Simulation summary

Crystal & Symmetry & System & Method & Largest local d moment surviving at long times in the paramagnet [μB] & Largest instantaneous d-shell magnetic moment [μB] \\
\hline
NbIr$_{2}$Co & P4/mmm, #123 & manganese atom occupying a cobalt lattice site (MnCo), 1 in 8 & PBEsol+DMFT & 2.815 & 3.161 \\
BaTl$_{2}$Cr$_{2}$O$_{8}$ & R$\bar{3}$m, #166 & neutral barium interstitial ($\mathrm{Ba_{i}}$), 26-atom cell & PBEsol+DMFT & 0.930 & 1.805 \\
Rh$_{2}$CoAl$_{4}$ & P4/mmm, #123 & - & PBEsol+DMFT & 0.264 & 1.381 \\
Ti$_{2}$MnFePt$_{2}$Al$_{2}$ & P$\bar{4}$m2, #115 & silver atom occupying an iron lattice site (AgFe), 1 in 4 & PBEsol+DMFT & 1.141 & 1.911 \\